Simulation summary

Compound, Space group, Theory, GH [GPa], E_Hill [GPa], C11 [GPa], C12 [GPa], C13 [GPa], C33 [GPa]
rhombohedral Pb₃Cd₂S₂Se₃, R3m, PET-OMat-S (machine-learned potential), 20.09, 53.70, 79.14, 43.04, 42.25, 78.55